- monoclinic ZrO2 [P21/c], Al on Zr's site, charge +1, spin 1, about C1 symmetry, nucleus: Zr with 7 O at 2.03 to 2.28 Å, 2.28 Å from the atom with the most spin: DD-PBE0 on HSE06 geometries (remark: a lower, rearranged state exists; the isotropic part is numerically unsure by about 3 MHz; the isotropic part lacks core polarization) isotropic hyperfine parameter a for zirconium-91 8.69 MHz